Computed values

Q: What does r2SCAN give for an O-O dimer formed by self-trapped holes (peroxide, defect charge +2) in a-In2O3 (on atoms up to a few Å from an O site at the VB top, whose original bonds to In measured 2.03, 2.07 and 2.07 Å, Fermi level at the CB bottom, compared with the defect-free film) (remark: a learned potential made the glass; not checked against measurements, and a related check on crystals missed; one site in one model)?
A: The E_form, charge state +2 is 1.73 eV.

Q: What does PBEsol give for the band of the Si-H stretch of SiH bonded to three Si (2 modes per cell) at the reacting site before the step Si2H5* → SiH* + SiH4(g) (at two bonded surface atoms (Si-Si2H5 and Si-H)) on Si(110) covered with hydrogen except at the reacting site (in-plane cell area of 1.3 nm²)?
A: The ⟨d⟩ of the stretching bonds is 1.508 angstrom.

Task: estimate the r²SCAN+rVV10 result for the reaction C6H6N* + H2 → aniline + H* at a full inhibitor layer of aniline (bound by aniline + OH* → C6H6N* + H2O; 4.2 per nm²) on Cu2O(100) with 5.6×10¹⁴ cm⁻² bridging OH (copper native oxide model) (A = 1.43 nm² per cell) (remark: this method missed its lab check on layers' densities and losses; a higher saddle may lie on the way; a lower path may exist).
Answer: saddle-point energy relative to the isolated reactants 1.54 eV and highest barrier measured from an on-path minimum 1.49 eV

Q: What does r²SCAN+rVV10//rev-vdW-DF2 give for the elementary step Co(C2H4)Cl* → CoCl* + C2H4* on CoAl(110) with mixed Al/Co termination (remark: this method puts whole depositions too far uphill; the energy of spin polarization is rev-vdW-DF2's; the program warned about an electronic state; the slab's lower magnetic state isn't used)?
A: The reaction energy with each species adsorbed separately is -0.14 eV.

Task: estimate the ωB97M(2)//PBE0-D3(BJ) result for the gas-phase reaction TiEt4 + NH3 → TiEt3(NH2) + C2H6 (remark: not checked against measurements).
Answer: ΔrH(298 K) -119.1 kJ/mol

Task: estimate the r²SCAN+rVV10 result for HF adsorbed on the hydroxylated monoclinic ZrO2 (-111) surface (4.5 bridging OH/nm²) (molecular adsorption, coverage 0.75 nm⁻²) (remark: not checked against measurements; at best metastable, as a reacted form is lower in r2SCAN+rVV10).
Answer: E_ads (negative for stable adsorption) -0.99 eV

Q: What does r²SCAN with half a core hole give for an O atom (neighbours Zn at 1.93 Å (which has 4 O), Zn at 1.96 Å (4 O), In at 2.09 Å (6 O)) in amorphous In-Ga-Zn oxide (In:Ga:Zn = 5:1:6) (defect-free, quenched sample 3, 1 eV broadening, energy scale calibrated to ZnO's measured peak) (remark: not checked against measurements; a learned potential made the glass)?
A: The σ_peak (O K-edge absorption, 1st of 3 peaks) is 1.02 Mb, the absolute height of the 2nd of 3 peaks in the oxygen K-edge absorption spectrum is 0.90 Mb and the σ_peak (O K-edge XAS, peak 3 of 3) is 0.74 Mb.

Q: What does r²SCAN ΔSCF give for the H-Zn pair (H_{i}–Zn_{Al}) in α-alumina (charge 0, atom: O with 1 H at 0.99 Å, 3 Al at 1.88 to 2.11 Å and 1 Zn at 2.40 Å, 1.0 Å from the defect) (remark: such values missed their lab check)?
A: The binding-energy shift of the O 1s photoemission peak from its position in the defect-free material is 1.87 eV, the initial-state O 1s binding-energy shift with respect to the pristine crystal is 1.71 eV and the final-state term of the O 1s CLS (referenced to the defect-free bulk) is 0.16 eV.

Q: What does RPBE on rescaled r²SCAN geometries give for a freestanding NW (wire axis ∥ [100], D = 1.2 nm) of cubic Pt-Al compound PtAl [P213, no. 198] (38 atoms per unit cell, composition Al19Pt19)?
A: The DOS at EF is 0.384 states/(eV atom).

Q: What does scalar-relativistic PBE0 give for an isolated S⁰–Ge⁰ atom pair (lowest state found, E(AB) − E(A) − E(B)) (remark: not checked against measurements)?
A: The interaction potential at an internuclear distance of 0.2 Å is 9643.6 eV, the interaction potential at an internuclear distance of 0.25 Å is 5990.2 eV, the interaction potential at an internuclear distance of 0.3 Å is 3867.4 eV, the interaction potential at an internuclear distance of 0.35 Å is 2611.9 eV, the interaction potential at an internuclear distance of 0.4 Å is 1842.6 eV and the interaction potential at an internuclear distance of 0.45 Å is 1349.8 eV.

Q: What does r2SCAN give for an O atom (bonded to 2 In and 1 Ga; 2.84 Å from the defect) at interstitial H (charge -1; as H on metal; nearest metals In at 1.9 Å, In at 2.1 Å, In at 2.8 Å, In at 2.8 Å and Zn at 2.9 Å) in amorphous InGaZnO4 of low density (4.75 g/cm³) (remark: not checked against measurements; a learned potential made the glass; the structure isn't a minimum in HSE06; usually not the lowest form at this charge; without the cell's charged background, about 0.2 eV higher per unit of positive charge; with the core hole its sign may differ)?
A: The initial-state O 1s core-level binding energy shift relative to the O average in the defect-free film is -0.45 eV and the O 1s binding energy shift without final-state effects, relative to the same atom in the absence of the defect is -0.26 eV.

Q: What does r²SCAN+rVV10 give for the reaction O-AlEt2* + NH2 → O-AlEt(CH2CH2)* + NH3 (hydrogen abstraction by a radical; following O-H* + AlEt3 → O-AlEt2* + C2H6; the grafted Al is bonded to one O and one OH of the surface) on SiO2(101) (α-cristobalite, 4.9 single silanols/nm²) (in-plane supercell area of 1.63 nm²)?
A: The E_HOMO − E_vac of the slab after the reaction step with any gaseous product removed is -3.80 eV, the E_LUMO of the reacted slab vs. vacuum (any gas-phase product removed) is -1.64 eV and the change in outward dipole moment per cell from the pre-reaction to the post-reaction surface (any gaseous product removed) is 0.00 e Å.

Q: What does ωB97X-D3(BJ) give for gaseous B(NH2)3⁺ (doublet, cation of: triaminoborane)?
A: The shortest center-to-ligand B-N distance is 1.390 angstrom, the longest center-to-ligand B–N distance is 1.450 angstrom, the minimum N-B-N angle is 111 deg and the maximum bond angle θ(N-B-N) is 125 deg.

Task: estimate the ωB97M-V//ωB97X-D3(BJ) result for the gas-phase dissociation phenol⁺ → C6H5O (SMILES Oc1[c]cccc1) + H⁺ (remark: not checked against measurements).
Answer: dissociation energy at 0 K 9.96 eV

Task: estimate the binary-encounter-Bethe (BEB) theory on Hartree-Fock orbitals with an ωB97M-V threshold result for gaseous Ti(NMe2)(OH)2 (name: (dimethylamido)dihydroxotitanium) (remark: not checked against measurements; Hartree-Fock's electronic state may differ from DFT's).
Answer: rate coefficient for ionization by electron impact (Maxwell–Boltzmann distribution, k_BT_e = 2 eV) 6.2e-16 m³/s, rate coefficient for ionization by electron impact (Maxwell–Boltzmann distribution, k_BT_e = 3 eV) 3.6e-15 m³/s, rate coefficient for ionization by electron impact (Maxwell–Boltzmann distribution, k_BT_e = 5 eV) 2e-14 m³/s and rate coefficient for ionization by electron impact (Maxwell–Boltzmann distribution, k_BT_e = 10 eV) 9.9e-14 m³/s

Task: estimate the r²SCAN-D4//ωB97X-D3(BJ) result for the gas-phase dissociative electron attachment e⁻ + GaF3(py) → GaF2(py)⁻ (as loosely held pieces) + F (py: pyridine) (remark: not checked against measurements).
Answer: thermodynamic threshold (T = 0 K) 3.49 eV

Q: What does rev-vdW-DF2 give for solid Sn(S2CNEt2)2(Me)2 (molecular solid, space group: C2/c, formula units per primitive cell: 6) (remark: this method missed its lab check on differences between like compounds; melting and decomposition are ignored; this method overstates metal-organics' vapor pressures, on average over tenfold; this functional's sublimation energies depend on the pseudopotentials)?
A: The log₁₀(P_sat/Pa) at 25 °C is -7.5, the log₁₀(P_sat/Pa) at 150 °C is 0.1, the log₁₀(P_sat/Pa) at 200 °C is 1.9, the log₁₀(P_sat/Pa) at 250 °C is 3.5 and the T_sub at a vapor pressure of 1 Torr is 478 K.

Q: What does r²SCAN+rVV10 give for a free-standing (001)-cut slab of Pbca TiO2 (brookite) containing 6 layers of metal atoms (indexed with a = 9.2 Å, b = 5.4 Å, c = 5.1 Å, clean slab biaxially strained by -2%) (remark: not checked against measurements)?
A: The mean Bader charge of the cations in cation layer 1, counted inward from the surface and averaged over the two faces is 2.28 e, the mean Bader charge of the cations in cation layer 2, counted inward from the surface and averaged over the two faces is 2.34 e and the mean Bader charge of the cations in cation layer 3, counted inward from the surface and averaged over the two faces is 2.35 e.

Q: What does r²SCAN+rVV10 on rescaled r²SCAN geometries give for one O atom captured by the Al monovacancy in cubic purple plague (AuAl2) [Fm-3m, no. 225] (O–Al coordination number 3, V_Al rearranged to V_Au + Au_Al) (remark: not checked against measurements)?
A: The binding energy Eb between the vacancy and the O interstitial (zero-point vibrations omitted, positive if binding is favourable) is 1.04 eV and the O–vacancy binding energy (relative to interstitial O, positive for attraction, with r2SCAN ZPE correction) is 1.04 eV.

Task: estimate the CCSD(T)//ωB97X-D3(BJ) result for the removal of NH2 from gaseous Ti(NH2)3 to leave Ti(NH2)2 (remark: not checked against measurements).
Answer: BDE at 0 K 4.25 eV

Q: What does transition-state theory on r²SCAN+rVV10 give for the etch step *Ru + *F → RuF(g) (the Ru is an adatom, and takes F from the terrace) on Ru(0001) with 1.0 F per nm² on its terrace (1.01 nm² cell) (remark: not checked against measurements; the products lie above the transition state; the saddle may be that of another motion)?
A: The decimal logarithm of the rate constant for surmounting the barrier (s⁻¹) at T = 25 °C is 9.4, the decimal logarithm of the rate constant for surmounting the barrier (s⁻¹) at T = 250 °C is 10.9 and the decimal logarithm of the rate constant for surmounting the barrier (s⁻¹) at T = 600 °C is 11.6.

Q: What does RPBE//rev-vdW-DF2 give for H2O(ads) on the mixed Mo–Si termination of tetragonal MoSi2(110) (remark: the same calculation in rev-vdW-DF2 missed its lab check)?
A: The adsorption energy (negative values indicate binding) is -0.31 eV.

Q: What does r²SCAN+rVV10 give for the etch step *Al + *NH2 + HI(g) → *Al-I + NH3(g) (HI turning NH2 into NH3) on AlN(0001) surface with three quarters of its outermost Al atoms capped by NH2 and the remainder by NH3 (simulation cell of 1.00 nm²) (remark: other bonds change too; the polar slab has an unscreened field)?
A: The change in outward dipole moment per cell after the reaction step and removal of any gaseous product, relative to the surface before the step is -0.40 e Å.

Q: What does LAK on r²SCAN geometries give for a Zn atom (bonded to 4 O; 3.82 Å from the defect) at an O vacancy holding two H (charge 0; as two H on metals; the missing O was bonded to 4 Zn; nearest metals Zn at 1.9 Å, Zn at 2.0 Å, Zn at 2.1 Å, Zn at 2.1 Å and Zn at 3.7 Å) in amorphous phase of In-Ga-Zn-O with 1:1:4 cation stoichiometry (remark: such values missed their lab check; a learned potential made the glass; includes a lasting rearrangement of the glass)?
A: The ⁶⁷Zn quadrupole coupling constant (C_Q) is 26.3 MHz.

Q: What does rev-vdW-DF2 give for the reaction SiCl* + H* → HCl* + Si* on Co/Si-terminated CoSi(100) precovered with 16.2 Si per nm² (in-plane cell area 1.17 nm²) (remark: this method missed its lab check on clean surfaces' barriers; the surface itself rearranges; the layer rearranges into a lower form than its reference; an adsorbed state may be short-lived; the barrier may be far too high, as the path may not begin at the reactant's lowest pose; the layer is metastable)?
A: The activation energy relative to the separately adsorbed reactants is 2.34 eV.

Q: What does HSE06 give for Cu incorporated on the Ga sublattice (Cu_{Ga}) in CuAu-ordered AlGaAs2 [P-4m2, no. 115] (ordered phase of the alloy) (remark: may be too deep; less sure for a partly filled d or f shell; this method missed its lab check)?
A: The trap level Et − Ev (0/−) is 0.34 eV, the trap depth Ec − Et (0/−) is 1.51 eV, the trap level Et − Ev (−/2−) is 0.78 eV and the trap depth Ec − Et (−/2−) is 1.07 eV.

Q: What does r2SCAN give for an In atom (neighbours O at 2.11, 2.16, 2.20, 2.27 and 2.36 Å; H at 1.96 Å; nearest metal Zn at 3.38 Å; 1.96 Å from the defect) at an O vacancy holding two H (charge +2; as one H on metal and a hydroxyl; the missing O was bonded to 4 In; nearest metals In at 2.0 Å, In at 2.1 Å, In at 2.4 Å, In at 2.6 Å and In at 3.5 Å) in a-In-Zn-O (cation ratio In:Zn = 1:1) (remark: not checked against measurements; a learned potential made the glass; without the cell's charged background, about 0.2 eV higher per unit of positive charge; with the core hole its sign may differ)?
A: The initial-state In 1s core-level binding energy shift relative to the In average in the defect-free film is 0.16 eV and the In 1s binding energy shift without final-state effects, relative to the same atom in the absence of the defect is 0.48 eV.

Q: What does RPBE//r²SCAN+rVV10 give for the reaction Si2H6(g) → SiH3* + SiH3* (dissociative adsorption; SiH3 goes to the C atom and SiH3 to the Si atom) at an atom of a step's edge and a top atom bonded to it (bare Si and bare C) on otherwise H-covered 4H-SiC(000-1) with bilayer steps (2.62 nm² cell) (remark: r2SCAN+rVV10 missed its lab check on barriers; other bonds change too; the product isn't quite the equation's)?
A: The energy barrier of the reverse step is 0.78 eV.

Q: What does r²SCAN molecular dynamics give for one impact of a neutral 35 eV Ar atom on clean W(110) (normal incidence, impact parameters 0.87 Å to top-layer W and 0.84 Å to W at depth 2.1 Å, slab at 0 K, depth measured from the topmost host atom, positive inward) (remark: one trajectory, not a mean)?
A: The E_kin,proj(t = 1 fs) is 35.02 eV, the E_kin,proj(t = 6 fs) is 34.98 eV, the E_kin,proj(t = 11 fs) is 34.75 eV, the E_kin,proj(t = 16 fs) is 33.68 eV, the E_kin,proj(t = 21.3 fs) is 26.81 eV and the E_kin,proj(t = 26.4 fs) is 10.61 eV.

Task: estimate the r²SCAN+rVV10//rev-vdW-DF2 result for CHCHCHC* → CHCHCC* + H* on Al/Ir-terminated IrAl(110) (remark: not checked against measurements).
Answer: reaction energy with each species adsorbed separately -0.15 eV

Q: What does r²SCAN+rVV10 give for one Rh atom on free-standing monolayer 1T-ZrS2 with one S vacancy in the upper face (remark: this method missed its lab check)?
A: The −ΔE_ads at the most stable site, relative to the free atom is 5.65 eV, the energy at the penetration transition state, referenced to the free atom is -3.86 eV, the ΔE at the most stable site vs. bulk Rh is 0.14 eV, the formation energy of the pass-through transition state, referenced to bulk Rh is 1.93 eV, the energy of the most strongly bound site measured from the adatom state on the pristine sheet is -1.13 eV and the transition-state energy of through-layer migration, adatom on the pristine layer as reference is 0.66 eV.

Task: estimate the r²SCAN ΔSCF on r²SCAN+rVV10 geometries result for a C atom (in C12H15HfO; bonded to H, 2 C and Hf; one of 8 alike) of the adsorbed product of the step O-Hf(MeCp)2(OMe)* + H2O → O-Hf(MeCp)2(OH)* + MeOH (earlier: Hf(MeCp)2Me(OMe) binds at O-H and loses Me as CH4) on (-111)-oriented monoclinic HfO2 after surface hydroxylation (2.3 × 10¹⁴ terminal and 2.3 × 10¹⁴ bridging OH groups/cm²) (θ = 0.76 nm⁻²) (remark: its lab check passed, but had no case like this; the product may have lower forms).
Answer: C 1s binding energy (referenced to the vacuum level of the adsorbate-free surface, calibrated to one measured line) 289.71 eV